DFT results

SrPu4S8 (space group C2/m)
functional: r2SCAN+rVV10
magnetisation: 0.54 T
spin polarisation at Fermi level: 100 %